Calculated properties

When SiTe2 (No. 72) ((001) in-plane biaxial strain of +0.75%) is calculated with DFT (LDA), the lowest optical phonon at the zone centre (negative if imaginary) is 45.05 cm⁻¹.

When NbPt2 (Immm) (+1% uniaxial strain along [010]) is calculated with DFT-r2SCAN, the lowest optical phonon at the zone centre (negative if imaginary) is 102.5 cm⁻¹.

We ran DFT-PBEsol on BaAgC2 (No. 123) and found that its lowest optical phonon at the zone centre (negative if imaginary) is -248.2 cm⁻¹.

We ran DFT-HSE06 on Rh8PdPt (P4/m) and found that its lowest optical phonon at the zone centre (negative if imaginary) is 125.3 cm⁻¹.

When Heusler HfCo2Ga is calculated with SOGGA, the lowest optical phonon at the zone centre (negative if imaginary) is 195.9 cm⁻¹.

We ran MACE-MPA-0 (machine-learned potential) on MgLa3Y2 (No. 123) (-0.75% uniaxial strain parallel to [110]) and found that its lowest optical phonon at the zone centre (negative if imaginary) is 49.75 cm⁻¹.

We ran MACE-MPA-0 (machine-learned potential) on Sn3Pb3Si2 (No. 156) and found that its lowest optical phonon at the zone centre (negative if imaginary) is 14.29 cm⁻¹.

We ran PET-OMat-S (machine-learned potential) on HfTiMoPd (No. 99) and found that its lowest optical phonon at the zone centre (negative if imaginary) is 102.6 cm⁻¹.

When CrNiF6 (No. 148) is calculated with DFT-PBEsol, the lowest optical phonon at the zone centre (negative if imaginary) is 135.5 cm⁻¹.

We ran DFT-r2SCAN on AlCoRuNi (No. 47) (remark: doubtful) and found that its lowest optical phonon at the zone centre (negative if imaginary) is 151.3 cm⁻¹.

When Cu2ScAlS3Se (P1) is calculated with DFT-r2SCAN, the lowest optical phonon at the zone centre (negative if imaginary) is 64.76 cm⁻¹.

When H3SBr (No. 160) (+3% strain along [1-100], no Poisson relaxation) is calculated with HSE06+D3, the lowest optical phonon at the zone centre (negative if imaginary) is 92.56 cm⁻¹.

We ran DFT-r2SCAN on SrRuTeO6 (No. 149) (under 5 GPa) and found that its lowest optical phonon at the zone centre (negative if imaginary) is 135.5 cm⁻¹.

When MgYAu2Cd2 (No. 164) (+1.5% biaxial strain in (0001), no Poisson relaxation) is calculated with DFT-PBEsol, the lowest optical phonon at the zone centre (negative if imaginary) is 47.45 cm⁻¹.

When VNbO5 (No. 129) is calculated with r2SCAN+D3(BJ), the lowest optical phonon at the zone centre (negative if imaginary) is -39.31 cm⁻¹.

We ran DFT-PBEsol on LiCaBi (P63mc) and found that its lowest optical phonon at the zone centre (negative if imaginary) is 29.00 cm⁻¹.